Simulation summary

Compound & Symmetry & Case & Theory & Work function [eV] \\
\hline
GeSiTi$_2$ & Pmn2$_1$, orthorhombic & (100) surface, film thickness 5.5 Å & DFT (PBEsol) & 4.11 \\